Simulation summary

formula, system, functional, E⊥(I) at t = 20.59 fs [eV], E⊥(I) at t = 42.59 fs [eV], E⊥(I) at t = 71.19 fs [eV], E⊥(I) at t = 104.19 fs [eV], E⊥(I) at t = 150.39 fs [eV]
H-passivated Si(100)-2×1 (one H on every dimer atom) after H-to-I exchange at an areal density of 1.7 nm⁻², "recoil ejection of I from the surface, kick along the outward normal to the I atom, which has 1 I-Si bond to the surface and is outermost, 1.18 nm² cell at 0 K, one trajectory after a recoil of 4.348 eV", r2SCAN molecular dynamics, 3.72, 2.78, 1.78, 1.03, 0.66